Calculated properties

Crystal	System	Method	Remark	Result
an O vacancy near the interface of HfSiO4 on Si(001)	2.7 Å into the amorphous HfSiO4 from interface 1, the upper (001) face of Si against HfSiO4, at a site bonded to 2 Hf + 1 Si	HISS	one site in one model; includes a wider rearrangement of the stack; not converged with the cell's size; a lower structure may be missing; the same calculation in HSE06 missed its lab check	(+2/0) charge transition level above the Si VBM 1.05 eV
silicon monovacancy near the interface of Si3N4 with the (111) face of silicon	0.7 Å on the Si side of interface 1, site with 1 N and 3 Si bonded neighbours	DFT-HSE06	one site in one model; a nearby site is lower; a lower state of another sort isn't counted; the defect moves or rebonds away from this site; includes a wider rearrangement of the stack; this method missed its lab check	(+1/0) charge transition level above the Si VBM 0.50 eV; depth of the (+1/0) transition level below the Si conduction band edge 0.63 eV; E(+1/0) − E_V, with E_V of amorphous Si3N4 1.99 eV; thermodynamic transition level (+1/0), energy below the conduction band minimum of amorphous Si3N4 2.46 eV
interstitial Si near the interface of Si4O5N2 on Si(001)	d = 1.6 Å into Si from interface 1, 5-fold Si coordination for q = +2, 4-fold for q = -1	DFT-HSE06	one site in one model; one charge is only metastable; the defect moves or rebonds away from this site; this method missed its lab check	(0/-1) charge transition level above the Si VBM 1.44 eV; depth of the (0/-1) transition level below the Si conduction band edge -0.31 eV; E(0/-1) − E_V, with E_V of amorphous Si4O5N2 3.94 eV; thermodynamic transition level (0/-1), energy below the conduction band minimum of amorphous Si4O5N2 2.06 eV
ordinary Si–Si bond with 2 extra H atoms near the interface of SiO2 with Si(001)	distance from interface 2 into the amorphous SiO2: 0.2 Å	DFT-r2SCAN	one site in one model; one charge is only metastable; the passivant doesn't stay bonded at the defect; the defect moves or rebonds away from this site; its depth differs with its charge; the same calculation in HSE06 missed its lab check	(+1/0) charge transition level above the Si VBM -1.50 eV